DFT results

HSE06 on r2SCAN geometries predicts that a Ga atom (bonded to 4 O; 3.99 Å from the defect) at an O vacancy holding one H (charge +1; as H on metal; the missing O was bonded to 4 In; nearest metals In at 2.1 Å, In at 2.3 Å, In at 2.5 Å, In at 2.6 Å and Ga at 3.3 Å) in non-crystalline In–Ga–Zn oxide with [In]:[Ga]:[Zn] = 4:1:1 (remark: such values missed their lab check; a learned potential made the glass; the sign means little, as η is near 1) has a quadrupole coupling C_Q of ⁷¹Ga of -7.6 MHz.
r2SCAN gives a Ga atom (bonded to 4 O; 3.05 Å from the defect) at interstitial H (charge +1; as a hydroxyl; nearest metals Ga at 2.3 Å, Zn at 2.6 Å, Zn at 2.6 Å, Ga at 3.1 Å and Zn at 3.1 Å) in amorphous Ga-Zn-O with Ga:Zn = 2:1 (remark: such values missed their lab check; a learned potential made the glass) a quadrupole coupling C_Q of ⁷¹Ga of 11.8 MHz and a field-gradient asymmetry η of 0.80.
r2SCAN predicts that a Ga atom (bonded to 4 O at 1.83 to 1.91 Å) in amorphous Ga-Zn-O with Ga:Zn = 5:1 (quenched sample no. 6, free of defects) (remark: such values missed their lab check; a learned potential made the glass) has a quadrupole coupling C_Q of ⁷¹Ga of -18.7 MHz and a field-gradient asymmetry η of 0.58.
LAK on r2SCAN geometries gives a Ga atom (bonded to 5 O; 3.74 Å from the defect) at an O vacancy (charge +2; the missing O was bonded to 1 In and 2 Ga; nearest metals Ga at 1.7 Å, Ga at 2.3 Å, In at 2.5 Å, Ga at 3.0 Å and Ga at 3.2 Å) in amorphous In-Ga-O with In:Ga = 1:5 (remark: such values missed their lab check; a learned potential made the glass) a quadrupole coupling C_Q of ⁷¹Ga of 15.8 MHz.
LAK on r2SCAN geometries predicts that a Ga atom (bonded to 5 O; 2.85 Å from the defect) at an O vacancy holding two H (charge +2; as one H on metal and a hydroxyl; the missing O was bonded to 3 Ga; nearest metals Ga at 1.8 Å, Ga at 2.3 Å, Ga at 2.7 Å, Ga at 3.0 Å and Ga at 3.0 Å) in amorphous In-Ga-O with In:Ga = 1:2 (remark: such values missed their lab check; a learned potential made the glass) has a quadrupole coupling C_Q of ⁷¹Ga of -10.7 MHz.
HSE06 on r2SCAN geometries gives a Ga atom (bonded to 4 O at 1.81 to 1.87 Å) in non-crystalline In–Ga–Zn oxide with [In]:[Ga]:[Zn] = 1:4:1 (quenched sample no. 4, free of defects) (remark: such values missed their lab check; a learned potential made the glass; the sign means little, as η is near 1) a quadrupole coupling C_Q of ⁷¹Ga of -14.2 MHz.
r2SCAN predicts that a Ga atom (bonded to 4 O; 2.54 Å from the defect) at an O vacancy with one H 3.3 Å away (charge -1; as H on metal; the missing O was bonded to 1 In and 2 Ga; the metals nearest to the vacant site are In at 1.5 Å, Ga at 1.7 Å, Ga at 2.7 Å, Ga at 3.5 Å and In at 3.7 Å) in amorphous In-Ga-O with In:Ga = 1:1 (remark: such values missed their lab check; a learned potential made the glass; metals trap two of the electrons, and in HSE06 such forms are almost never as stable as charge +1) has a quadrupole coupling C_Q of ⁷¹Ga of 22.1 MHz and a field-gradient asymmetry η of 0.72.
HSE06 on r2SCAN geometries predicts that a Ga atom (bonded to 4 O at 1.82 to 1.89 Å) (the higher in coupling of 2 such) in amorphous Ga-Zn oxide (Ga:Zn = 1:1) (defect-free, quenched sample 7) (remark: such values missed their lab check; a learned potential made the glass) has a quadrupole coupling C_Q of ⁷¹Ga of -13.4 MHz.